tetragonal Pd5MnS in P4/mmm was studied in r2SCAN, where its maximum sphere-projected spin moment equals 4.31 μB. Cu2MnF8 in Fmm2 was studied in r2SCAN+U, where its maximum sphere-projected spin moment equals 2.45 μB. Within r2SCAN+U, monoclinic FeH2P3O10 in P21/c is found to have a maximum sphere-projected spin moment of 4.05 μB and an energy difference E_non-AM − E_AM between the most stable non-altermagnetic and altermagnetic orders of -1.4 meV per magnetic atom. Within r2SCAN, monoclinic Am2RbF8 in C2/m is found to have a maximum sphere-projected spin moment of 5.02 μB. triclinic MoP4O12 in P-1 was studied in r2SCAN+U, where its maximum sphere-projected spin moment equals 1.12 μB. Within r2SCAN, monoclinic ordered VGa0.75Al0.25 in Pm is found to have a maximum sphere-projected spin moment of 1.68 μB and an energy difference E_non-AM − E_AM between the most stable non-altermagnetic and altermagnetic orders of -61 meV per magnetic atom. monoclinic Sc5Ca in Cm was studied in r2SCAN, where its maximum sphere-projected spin moment equals 0.45 μB. Within r2SCAN, tetragonal MnGe2Te2F2 in P-4m2 is found to have a maximum sphere-projected spin moment of 4.25 μB. tetragonal Cr2CaBa2O6 in I4/mmm was studied in r2SCAN+U, where its maximum sphere-projected spin moment equals 2.34 μB. Within r2SCAN, FeTh2S5 in C2/c is found to have a maximum sphere-projected spin moment of 3.39 μB, a mean spin-splitting energy over the uppermost 1 eV of the occupied bands of 0.064 eV, an avg. spin splitting (CBM to CBM + 1 eV) of 0.040 eV and an energy difference E_non-AM − E_AM between the most stable non-altermagnetic and altermagnetic orders of 4.1 meV per magnetic atom. TlFe(SO4)2 in R-3 was studied in r2SCAN+U, where its maximum sphere-projected spin moment equals 4.07 μB. tetragonal Al2Fe3W in P4/mmm was studied in r2SCAN, where its maximum sphere-projected spin moment equals 2.20 μB.